First-principles data

| Compound | System | Theory | Result |
|---|---|---|---|
| first transition state in the aqueous oxidation of the Ge-Si bond of Ge(SiH3)2(OH)-SiH3 (a cluster model of SiGe) by H2O2 with HCl | 3 further explicit waters, etchant at 1 mol/L, its parts already together, multistep oxidation; at this point: Si-O forms and H transfer | B3LYP-D4/C-PCM | Ge–Si(leaving group) distance 2.401 Å; abs(ν<sub>imag</sub>) 46 cm⁻¹ |
| intermediate in the aqueous cleavage of the Ge-Si bond of Ge(OH)3-SiH3 (a cluster model of SiGe) by F⁻ with NH4⁺ | 3 further explicit waters, etchant at 1 mol/L, its parts already together, associative path; at this point: adduct | B3LYP-D4/C-PCM | Ge–Si(leaving group) distance 2.388 Å; internuclear separation R(Ge–F) of the new bond 2.067 Å; ∠(new bond, bond to LG) 83 degrees |